First-principles data

Formula & System & Functional & Remark & Result \\
\hline
SnI3⁺ formation from gas-phase SnI4 (e⁻ + SnI4 → SnI3⁺ + I + 2e⁻) & - & CCSD(T)//ωB97X-D3(BJ) & not checked against measurements & 0 K thermochemical threshold energy 9.88 eV \\
a-Al2O3 with a surface OH coverage of 7.2 per nm² & inhibitor layer of trimethoxy(phenyl)silane (bound by SiPh(OMe)3 + H* → SiC8H11O2* + CH4O), 1.11 nm² cell & rev-vdW-DF2//r2SCAN+rVV10 & r2SCAN+rVV10 missed its lab check on layers' densities and losses; one patch of a glass that a learned potential made; sensitive to the site; the full layer is bonded otherwise than a lone molecule; the slab has a lower form & saturation coverage θ_sat (filled until no sites remain or further molecules gain over 1.2 eV less than the first) 2.7 molecules per nm² \\
amorphous indium gallium zinc oxide with an atomic ratio of In:Ga:Zn = 1:2:1 & Ga atom (bonded to 5 O at 1.85 to 2.08 Å), defect-free, quenched sample 1 & r²SCAN & such values missed their lab check; a learned potential made the glass & C_Q (e²qQ/h) of ⁷¹Ga -22.5 MHz; asymmetry parameter of the nuclear quadrupole interaction 0.51 \\
SiH3SiH2 adsorbed on Si-terminated tetragonal WSi2(112) & - & rev-vdW-DF2 & - & Bader net charge Q_ads 0.03 e; work function change upon adsorption at one adsorbate per 1.24 nm² -0.03 eV; maximum harmonic vibrational wavenumber of the adsorbate 2147 cm-1 \\
gaseous HfCp2(NH2)2⁻ & doublet, anion of: diamidobis(cyclopentadienyl)hafnium & ωB97X-D3(BJ) & more diffuse functions might bind the anion more; the ion is at best metastable & angle between two Hf–N bonds 81 degrees \\
free-standing (-111) slab of monoclinic (P21/c) Hf0.5Zr0.5O2 with 5 cation layers & Hf and Zr in alternate planes, with 4 H2O taken up on each face per 44 Å² cell & r2SCAN+rVV10 & not checked against measurements; some molecules are loosely bound and turn easily; sensitive to the arrangement of H & average cation–OH bond length for OH coordinated to 2 cations on the lower-vacuum-level face 2.17 angstrom; mean Bader charge on OH coordinated to 2 cations on the lower-vacuum-level side -0.69 e; mean Bader charge of H2O bound to no cations (at the face with the lower vacuum level) -0.01 e; average bond length d of H2O with 1 cation neighbor on the lower-vacuum-level side 2.33 angstrom; average net Bader charge of H2O with 1 cation neighbor at the lower-vacuum-level surface 0.01 e \\
the gas-phase dissociation SiMe2(NCO) → SiMe(NCO) + CH3 & - & ωB97M-V//ωB97X-D3(BJ) & not checked against measurements & BDE(0 K) 2.30 eV \\
gas-phase dissociative ionization e⁻ + MoOCl(OEt) → MoCl(OEt) + O⁺ + 2 e⁻ & - & ωB97M-V//ωB97X-D3(BJ) & not checked against measurements & 0 K thermochemical threshold energy 20.41 eV \\